Calculated properties

When an O-site vacancy neighboring Mg replacing Hf in HfZrO4 (Pc, no. 7) (polar orthorhombic phase, Hf and Zr in alternate (001) planes, charge -2, on the O site with 2 Hf at 2.13 to 2.25 Å and 2 Zr at 2.13 to 2.26 Å, atom: O with 2 Zr at 2.06 to 2.22 Å, 1 Hf at 2.21 Å and 1 Mg at 2.22 Å, 2.2 Å from the defect) is calculated with HSE06 ΔSCF on r²SCAN geometries (remark: such values missed their lab check), the O 1s XPS chemical shift vs. the equivalent site in the defect-free crystal is -0.80 eV and the O 1s XPS chemical shift vs. the mean of all oxygen sites in the defect-free crystal is -0.55 eV. We ran r²SCAN ΔSCF on interstitial O neighboring a H interstitial in beta-Ga2O3 (C2/m, no. 12) (charge +1, on the O site with 3 Ga at 1.84 to 1.94 Å, atom: O with 1 O at 1.43 Å and 2 Ga at 1.87 to 1.95 Å, bonded to the defect's own O) (remark: such values missed their lab check) and found that its O 1s XPS chemical shift vs. the equivalent site in the defect-free crystal is 2.44 eV, its O 1s XPS chemical shift vs. the mean of all oxygen sites in the defect-free crystal is 2.22 eV, its initial-state contribution to the O 1s core-level shift relative to the same site in the perfect crystal is 2.23 eV and its final-state relaxation contribution to the O 1s BE shift from the perfect-lattice value at the same site is 0.21 eV. We ran r²SCAN ΔSCF on an O atom (neighbours Zn at 2.03 Å (which has 5 O), In at 2.04 Å (4 O), Zn at 2.04 Å (4 O), Zn at 2.15 Å (4 O); 2.38 Å from the defect) at an O vacancy holding one H (charge +1; as H on metal; the missing O was bonded to 1 In, 1 Ga and 1 Zn; nearest metals Ga at 1.8 Å, Zn at 2.1 Å, In at 2.4 Å, Zn at 3.0 Å and Ga at 3.5 Å) in InGaZnO4 in the amorphous phase (remark: not checked against measurements; a learned potential made the glass; includes a lasting rearrangement of the glass; without the cell's charged background, about 0.2 eV higher per unit of positive charge) and found that its O 1s binding energy relative to the average for oxygen in the defect-free film is 0.15 eV. We ran HSE06 ΔSCF on an O atom (bonded to 3 Al at 1.80 to 1.98 Å; 4.7 Å from the defect's centre; 1.2 Å into the amorphous Al2O3 from the interface) at an O vacancy (charge +2; 2.0 Å into the amorphous Al2O3 from the interface) in a stack of bilayer of a-Al2O3 on top of a-InGaZnO4 (remark: atoms' shifts narrowly missed their lab check; one small model of the interface; includes a wider rearrangement of the stack; not converged with the cell's size) and found that its O 1s core-level shift relative to the same atom in the defect-free structure is 1.32 eV. When an O atom (bonded to 2 Si at 1.61 to 1.70 Å with an angle of 160°; 1.7 Å from the defect's centre; at the Si/SiO2 interface at the channel's lower face) at a Si dangling bond (backed by two Si and one O) (charge -1; 0.1 Å into the Si from the Si/SiO2 interface at the channel's lower face) in a stack of HfO2 on Si(001) with an interfacial SiO2 layer is calculated with HSE06 ΔSCF (remark: atoms' shifts narrowly missed their lab check; one small model of the interface), the E_B(O 1s) − mean E_B(O 1s, interior of defect-free a-SiO2 on the upper channel face) is -2.28 eV. When an O atom (neighbours Ga at 1.85 Å (which has 4 O), In at 2.03 Å (5 O), In at 2.18 Å (5 O); 2.85 Å from the defect) at an O vacancy holding one H (charge +1; as H on metal; the missing O was bonded to 3 In; nearest metals In at 2.1 Å, In at 2.3 Å, In at 2.6 Å, In at 2.9 Å and In at 3.3 Å) in amorphous mixed oxide of indium, gallium and zinc in the atomic proportions 5:1:6 is calculated with r²SCAN ΔSCF (remark: not checked against measurements; a learned potential made the glass; without the cell's charged background, about 0.2 eV higher per unit of positive charge), the O 1s binding energy relative to the average for oxygen in the defect-free film is 0.33 eV. When an O atom (neighbours Ga at 1.84 Å (which has 4 O), Ga at 1.85 Å (3 O), In at 2.13 Å (6 O); 2.73 Å from the defect) at an O vacancy holding one H (charge +1; as H on metal; the missing O was bonded to 2 Ga and 1 Zn; nearest metals Ga at 1.8 Å, Ga at 2.1 Å, Ga at 3.2 Å, Zn at 3.4 Å and Zn at 3.4 Å) in amorphous mixed oxide of indium, gallium and zinc in the atomic proportions 1:1:2 is calculated with r²SCAN ΔSCF (remark: not checked against measurements; a learned potential made the glass; includes a lasting rearrangement of the glass; without the cell's charged background, about 0.2 eV higher per unit of positive charge), the O 1s binding energy relative to the average for oxygen in the defect-free film is 0.43 eV. We ran PBEsol ΔSCF on r²SCAN+rVV10 geometries on an O atom (in C3H9OSi; bonded to C and Si; accepting an H bond from O) of the adsorbed product of the step O-SiMe3* + H2O2 → O-SiMe2(OMe)* + H2O (earlier: SiMe3(NMe2) binds at O-H and loses NMe2 as HNMe2) on silanol-terminated SiO2 (α-cristobalite, (101) face) with 4.9 single ≡Si–OH sites per nm² (surface coverage 0.61 nm⁻²) (remark: not checked against measurements; the product may have lower forms) and found that its ΔE_B(O 1s) relative to gas-phase H2O2 (O bonded to H and O) is -2.69 eV. We ran HSE06 ΔSCF on r²SCAN+rVV10 geometries on an O atom (in C9H21O3Ti; bonded to C and Ti; one of 3 alike) of the adsorbed product of the step N-H* + Ti(OiPr)4 → N-Ti(OiPr)3* + iPrOH on Si3N4(0001) (β phase, NH2: 6.0 nm⁻², NH: 6.0 nm⁻²) (surface coverage 0.67 nm⁻²) (remark: not checked against measurements; the product may have lower forms) and found that its core-level O 1s binding-energy shift (relative to O bonded to C and Ti in gaseous Ti(OiPr)4) is -1.12 eV. We ran PBEsol ΔSCF on HSE06 geometries on an O atom (bonded to 1 H at 0.99 Å, 1 Ga at 1.96 Å and 1 Zn at 2.21 Å; bonded to the added H; 4.0 Å into the amorphous InGa3Zn2O8 from the interface) at W on Ga's site with added H (charge +3; spin moment 1 μB; 2.7 Å into the amorphous InGa3Zn2O8 from the interface) in a stack of bilayer of a-Al2O3 on top of a-InGa3Zn2O8 (remark: atoms' shifts narrowly missed their lab check; one small model of the interface; the mean of any spin-split line; includes a wider rearrangement of the stack; a lower structure may be missing) and found that its O 1s core-level shift relative to the same atom in the defect-free structure is 1.95 eV. We ran PBEsol ΔSCF on HSE06+D3(BJ) geometries on an O atom (bonded to 2 Si at 1.62 to 1.63 Å with an angle of 133°; 7.9 Å into the amorphous SiO2 from the interface) in a stack of a-SiO2 on monolayer MoS2 (remark: atoms' shifts narrowly missed their lab check; one small model of the interface) and found that its O 1s binding energy shift relative to the average inside the amorphous SiO2 is -0.02 eV, its O 1s BE shift due to initial-state effects, relative to the average BE inside the a-SiO2 layer is -0.01 eV and its final-state contribution to the O 1s core-level shift relative to the mean line inside the amorphous SiO2 is -0.01 eV. When As on Si's site next to interstitial O in 4H-SiC (P63mc) (4H polytype, charge -1, on the Si site with 4 C at 1.88 to 1.89 Å, atom: O with 3 Si at 1.73 to 1.74 Å, part of the defect) is calculated with r²SCAN ΔSCF (remark: such values missed their lab check), the O 1s core-level binding energy shift relative to substitutional O on the C site in charge state +2 is -5.00 eV, the initial-state component of the O 1s XPS chemical shift, referenced to oxygen substituting for carbon in the +2 charge state is -5.87 eV and the final-state relaxation contribution to the O 1s BE shift (reference: O on the C sublattice at charge +2) is 0.87 eV. When an O atom (bonded to 1 Si at 1.69 Å, 1 Zr at 2.17 Å and 1 Hf at 2.24 Å; 3.7 Å from the defect's centre; 1.2 Å into the orthorhombic Hf0.5Zr0.5O2 from the interface) at an O vacancy (charge +2; 2.1 Å into the amorphous SiO2 from the interface) in a stack of orthorhombic Hf0.5Zr0.5O2(100)/amorphous SiO2 stack is calculated with r²SCAN ΔSCF on HSE06 geometries (remark: atoms' shifts narrowly missed their lab check; one small model of the interface; the alloy is an ordered stand-in; includes a wider rearrangement of the stack), the core-level O 1s binding-energy shift (relative to the mean line inside the orthorhombic Hf0.5Zr0.5O2 without the defect) is 1.21 eV. When an O atom (neighbours Ga at 1.84 Å (which has 4 O), Zn at 2.14 Å (6 O), In at 2.27 Å (5 O), In at 2.31 Å (6 O); 3.29 Å from the defect) at an O vacancy (charge +2; the missing O was bonded to 2 In, 1 Ga and 1 Zn; nearest metals Zn at 2.5 Å, In at 2.8 Å, Ga at 2.8 Å, In at 3.3 Å and In at 3.5 Å) in amorphous mixed oxide of indium, gallium and zinc in the atomic proportions 3:2:1 is calculated with HSE06 ΔSCF on r²SCAN geometries (remark: not checked against measurements; a learned potential made the glass; includes a lasting rearrangement of the glass; without the cell's charged background, about 0.2 eV higher per unit of positive charge), the O 1s binding energy relative to the average for oxygen in the defect-free film is 0.22 eV. We ran PBEsol ΔSCF on r²SCAN+rVV10 geometries on an O atom (in O4Ru; bonded to Ru, and to Si and Ti of the surface; one of 4 alike) of reacted RuO4 (split into O3Ru (on Si and Ti) and O (on Si and Ti)) on TiSi2(001) (Strukturbericht C54, clean surface) (surface coverage 0.64 nm⁻²) (remark: not checked against measurements; the thin slab distorts; the surface is metastable, as it has a lower form; other products may be lower) and found that its O 1s core-electron binding energy shift (ΔCEBE) relative to O bound to Ru in an isolated RuO4 molecule once the adsorbate-free substrate's work function is added is -4.87 eV. We ran r²SCAN ΔSCF on an O atom (neighbours Ga at 1.84 Å (which has 4 O), Ga at 1.85 Å (5 O), Ga at 1.95 Å (5 O)) in amorphous In-Ga mixed oxide with a molar In-to-Ga ratio of 1:5 (defect-free quenched configuration #2) (remark: not checked against measurements; a learned potential made the glass) and found that its O 1s binding energy relative to the average for oxygen in the defect-free film is 0.41 eV.